{"formula": "amorphous Ga-Zn oxide (Ga:Zn = 1:1)", "case": "Ga atom (bonded to 4 O; 2.06 Å from the defect) at an O vacancy (charge 0; the missing O was bonded to 3 Ga; nearest metals Ga at 1.5 Å, Ga at 1.9 Å, Ga at 2.1 Å, Zn at 3.2 Å and Zn at 3.6 Å)", "xc": "r2SCAN", "remark": "not checked against measurements; a learned potential made the glass; includes a lasting rearrangement of the glass; with the core hole its sign may differ", "Ga 1s binding energy shift in the initial-state approximation, relative to the Ga mean in the pristine film [eV]": 0.26, "initial-state contribution to the Ga 1s binding energy shift, referenced to the same atom with no defect present [eV]": -0.27}
{"formula": "amorphous In-Ga-O with In:Ga = 1:2", "case": "Ga atom (bonded to 5 O; 3.43 Å from the defect) at an O vacancy holding one H (charge +1; as H on metal; the missing O was bonded to 2 In and 1 Ga; nearest metals Ga at 1.7 Å, In at 2.1 Å, In at 2.3 Å, Ga at 3.4 Å and Ga at 3.5 Å)", "xc": "r2SCAN", "remark": "not checked against measurements; a learned potential made the glass; without the cell's charged background, about 0.2 eV higher per unit of positive charge; with the core hole its sign may differ", "Ga 1s binding energy shift in the initial-state approximation, relative to the Ga mean in the pristine film [eV]": 0.20, "initial-state contribution to the Ga 1s binding energy shift, referenced to the same atom with no defect present [eV]": 0.15}
{"formula": "amorphous In-Ga-O with In:Ga = 1:5", "case": "Ga atom (bonded to 5 O; 3.87 Å from the defect) at interstitial H (charge +1; as a hydroxyl; nearest metals Ga at 2.4 Å, Ga at 2.5 Å, Ga at 2.9 Å, In at 3.0 Å and Ga at 3.1 Å)", "xc": "r2SCAN", "remark": "not checked against measurements; a learned potential made the glass; includes a lasting rearrangement of the glass; without the cell's charged background, about 0.2 eV higher per unit of positive charge; with the core hole its sign may differ", "Ga 1s binding energy shift in the initial-state approximation, relative to the Ga mean in the pristine film [eV]": 0.15, "initial-state contribution to the Ga 1s binding energy shift, referenced to the same atom with no defect present [eV]": 0.01}